PBEsol run on Rb2InBiBr4Cl2 [P1] finished: computed bandgap energy = 1.22 eV
GW (G₀W₀@r2SCAN) run on Na2HgSe2 [I4/mmm], (001) biaxial strain, ε = +0.8% finished: computed bandgap energy = 2.83 eV